With HSE06-D3(BJ)//r2SCAN+rVV10, we obtain for the reaction SiH2Br2(g) → SiH2Br* + Br* (dissociative adsorption) at two bonded surface atoms (bare Si and bare Si) on H-terminated Si(110) (except at the reaction site) (1.25 nm² surface cell) (remark: its k-points omit Γ, so the gap may be too wide) a calculated HOMO–LUMO gap of the thin slab before reaction (including surface states) of 1.40 eV, a pre-reaction HOMO level of the slab relative to E$_{vac}$ of -5.35 eV, a lowest unoccupied eigenvalue of the slab prior to the step (E$_{vac}$ = 0) of -3.95 eV, a calculated thin-slab E$_g$ at the TS including surface states of 2.06 eV and a calculated HOMO–LUMO gap of the thin slab with adsorbed reaction products (including surface states) of 2.49 eV.
With HSE06-D3(BJ)//r2SCAN+rVV10, we obtain for the etch step CCl4(g) → CCl3 (near the surface, with no covalent bond to it) + Cl (on 1 Si), where the CCl3 is held as a cation (CCl4 breaking its C-Cl bond) on adsorbate-free β-Si$_3$N$_4$(0001) (1.50 nm² supercell) (remark: its electronic state is in doubt; the surface is metastable, as it has a lower form) a calculated HOMO–LUMO gap of the thin slab with the reaction products adsorbed, including surface states of 0.14 eV.
With HSE06-D3(BJ)//r2SCAN+rVV10, we obtain for the etch step (*O)3Si(OCH3) + HF(g) + H2O(g) → (*O)3SiF + CH3OH(g) + H2O(g) (HF replacing OCH3, with H2O as the proton's relay) on α-cristobalite SiO$_2$(101) at a single-silanol coverage of 4.9 groups/nm² (1.63 nm² supercell) a calculated HOMO–LUMO gap of the thin slab before the step, including surface states of 7.31 eV, an E$_{HOMO}$ (slab, before reaction, vs. vacuum) of -8.57 eV, a vacuum-referenced lowest unoccupied eigenvalue of the slab prior to the step of -1.26 eV, a calculated electronic band gap of the thin slab model at the end of the step, including surface states, with any evolved gas removed of 7.66 eV, a vacuum-referenced energy of the slab's highest occupied state after reaction and desorption of any volatile product of -9.13 eV and a slab LUMO energy vs. vacuum after reaction, with any gas-phase product removed of -1.47 eV.
With HSE06-D3(BJ)//r2SCAN+rVV10, we obtain for the etch step (*Ge)2(*SiCl)GeCl + Cl2(g) → (*Ge)2GeCl2 + *SiCl2 (Cl2 breaking the Ge-Si dimer bond) on Si$_{0.5}$Ge$_{0.5}$(100)(2×1) with two Cl per dimer (one on each atom) (initial d(Ge–Cl) = 2.16 Å, d(Ge–Ge) = 2.44 and 2.45 Å, d(Ge–Si) = 2.47 Å at the reacting Ge, 2.47 Å bond cleaved, 1.22 nm² supercell) (remark: a state is metallic, and so sensitive to the k-mesh; its electronic state is in doubt; its k-points omit Γ, so the gap may be too wide; one random arrangement of the alloy) a calculated E$_g$ of the thin slab at the TS, surface states included of 0.00 eV.
With HSE06-D3(BJ)//r2SCAN+rVV10, we obtain for the etch step PF3(g) → F (on 2 Mg) + PF2 (on 2 Mg and 1 O) (PF3 breaking its P-F bond) on pristine MgO(100) (1.41 nm² supercell) a calculated HOMO–LUMO gap of the thin slab before the step, including surface states of 4.86 eV, an E$_{HOMO}$ (slab, before reaction, vs. vacuum) of -6.12 eV and a vacuum-referenced lowest unoccupied eigenvalue of the slab prior to the step of -1.26 eV.
Calculations on the etch step (*Ge)3GeCl + HF(g) → (*Ge)3GeF + HCl(g) (HF replacing Cl) on Ge(111), with one Cl on each top Ge atom (1.25 nm² cell) with r2SCAN+rVV10 (remark: its k-points omit Γ, so the gap may be too wide) yield a calculated HOMO–LUMO gap of the thin slab before the step, including surface states of 1.37 eV, a calculated E$_g$ of the thin slab at the TS, surface states included of 1.29 eV and a calculated electronic band gap of the thin slab model at the end of the step, including surface states, with any evolved gas removed of 1.37 eV.
With HSE06-D3(BJ)//r2SCAN+rVV10, we obtain for the etch step HCl(g) → Cl (on 1 Ga) + H (on 1 As) (HCl splitting its H-Cl bond, starting over Ga and As) on pristine In$_{0.5}$Ga$_{0.5}$As(110) (1.46 nm² supercell) (remark: its k-points omit Γ, so the gap may be too wide; the alloy is an ordered stand-in) a calculated HOMO–LUMO gap of the thin slab before the step, including surface states of 1.97 eV, an E$_{HOMO}$ (slab, before reaction, vs. vacuum) of -5.53 eV, a vacuum-referenced lowest unoccupied eigenvalue of the slab prior to the step of -3.56 eV and a calculated HOMO–LUMO gap of the thin slab with the reaction products adsorbed, including surface states of 1.99 eV.
With HSE06-D3(BJ)//r2SCAN+rVV10, we obtain for the etch step *NH2 + *NH → *N + NH3(g) (NH3 forming from NH2 and a neighbouring NH; once the site has reacted with 3 HCl) on bare GaN(10-10) (0.99 nm² cell) (remark: the initial surface may have a lower form) a calculated HOMO–LUMO gap of the thin slab before the step, including surface states of 2.99 eV, an E$_{HOMO}$ (slab, before reaction, vs. vacuum) of -7.52 eV and a vacuum-referenced lowest unoccupied eigenvalue of the slab prior to the step of -4.53 eV.
Calculations on the etch step *AlF + HCl(g) → *AlF-Cl + H (on 1 O) (HCl splitting its H-Cl bond) on amorphous Al2O3 with 7.2 F per nm² (at a site with one Al that starts bonded to F at 1.78, O at 1.80, O at 1.88, O at 1.88 and O at 1.88 Å, 1.11 nm² cell) with HSE06-D3(BJ)//r2SCAN+rVV10 (remark: one patch of a glass that a learned potential made; one site of one small amorphous model; the surface is metastable, as it has a lower form) yield a calculated HOMO–LUMO gap of the thin slab before the step, including surface states of 5.53 eV, an E$_{HOMO}$ (slab, before reaction, vs. vacuum) of -9.28 eV, a vacuum-referenced lowest unoccupied eigenvalue of the slab prior to the step of -3.74 eV and a calculated E$_g$ of the thin slab at the TS, surface states included of 5.57 eV.